Simulation summary

HfSi3O8 (C2/m) was studied in SevenNet-0 (machine-learned potential), where its E_form equals -2.75 eV per atom.
orthorhombic Ge3N2O3 (Cmc21, orthorhombic) was studied in GGA-PBEsol, where its E_form equals -0.89 eV per atom.
In experiments on SnO (P4/nmm), the formation enthalpy is -67.7 kcal/mol (291 K). Within LDA, α-SnO (P4/nmm) (remark: doubtful: it includes the strain energy of another functional's geometry) is found to have an E_form of -1.58 eV per atom.
monoclinic TiSnTe4 (P2/m, monoclinic) was studied in LDA (remark: doubtful: it includes the strain energy of another functional's geometry), where its E_form equals -0.36 eV per atom.
TiMo5N6 (C2/m) was studied in rVV10 (remark: doubtful: it includes the strain energy of another functional's geometry), where its E_form equals -0.62 eV per atom.
PtGeSSe (P4mm) was studied in GGA-PBEsol, where its E_form equals -0.10 eV per atom.
Within PBE+U, La4MnO7 (P63mc) is found to have an E_form of -3.40 eV per atom.
trigonal GePbCSn (P3m1, trigonal) was studied in SCAN (remark: doubtful: it includes the strain energy of another functional's geometry), where its E_form equals 0.92 eV per atom.
trigonal W2Nb2SSe7 (P3m1, trigonal) was studied in LDA (remark: doubtful: it includes the strain energy of another functional's geometry), where its E_form equals -0.75 eV per atom.
Within GGA-PBE, NbRh3 (Pm-3m) is found to have an E_form of -0.54 eV per atom.
orthorhombic Cr2PI (Pmn21, orthorhombic) was studied in SCAN (remark: doubtful: it includes the strain energy of another functional's geometry), where its E_form equals -0.29 eV per atom.
Within r2SCAN+rVV10, tetragonal MgMnF4 (P4/mmm, tetragonal) (remark: doubtful: it includes the strain energy of another functional's geometry) is found to have an E_form of -3.29 eV per atom.